Simulation summary

Crystal; Symmetry; Functional; ε_s; observed
Ba3MgTaNbO9; P3m1; r2SCAN; 32; -
magnesium zirconate (MgZrO₃); R3c, no. 161; HSE06; 18; -
tricadmium silicate (Cd₃SiO₅); P4/nmm, no. 129; r2SCAN; 16; -
orthorhombic lanthanum yttrium oxide; Pnma, no. 62; HSE06; 40; LaYO3 (Pnma): static permittivity = 29 (film, La2O3 and Y2O3 combined 1:1)
zircon-type LuVO4; I41/amd; HSE06; 12; -
TlAgV2O6; C2/c; HSE06; 12; -
lead pyrophosphate (Pb₂P₂O₇); P1̄, no. 2; HSE06; 28; -
ZrGd₂O₅; Cmcm, no. 63; HSE06; 13; -
fergusonite lanthanum niobate; C2/c, no. 15; r2SCAN; 24; static permittivity = 19.3 (microwave dielectric ceramic)
Ag2Nb4O11; Cc; HSE06; 136; -
wolframite-type gallium tantalate; -; HSE06; 21; -
beta-lanthanum scandium borate; R32, no. 155; HSE06; 14; -
Ga₂Sr₃O₆; I4/mmm, no. 139; HSE06; 16; -
Sc₄Y₃LaO₁₂; Pm, no. 6; HSE06; 27; -
gamma-yttrium disilicate; -; r2SCAN; 9; -
low clinoenstatite magnesium metasilicate; -; r2SCAN; 7; static permittivity = 6 (clinoenstatite)
Ba4AgAuO6; Cmcm; r2SCAN; 16; -
NbScSr₂O₆; P2₁/c, no. 14; r2SCAN; 40; -
AgGa2AsSe2; I-4m2; r²SCAN+rVV10; 12; -
calcite-type indium borate; -; HSE06; 9; -
uranyl divanadate (U₂V₂O₁₁); P2₁/c, no. 14; HSE06; 9; -
ZrSnO4; Cmmm; r2SCAN; 18; -
calcium pyroantimonate (Ca₂Sb₂O₇); Imma, no. 74; HSE06; 17; -
Sr3GeO; Pnma; r2SCAN; 26; -